First-principles data

Calculations on C4H10N2O4 [P212121] (-1.5% biaxial strain in the (001) plane) with rVV10 yield a reciprocal of the direction-averaged inverse hole effective mass of 4.747 m_0, an E<sub>strain</sub> of 0.527 meV atom⁻¹ and a mean biaxial stress (tension positive) of -0.703 GPa.
With PBEsol, we obtain for ordered In<sub>0.8</sub>Al<sub>0.2</sub>P<sub>0.6</sub>As<sub>0.4</sub> [Imm2] a reciprocal of the direction-averaged inverse hole effective mass of 0.325 m_0 and a median optical excitation energy of 3.784 eV.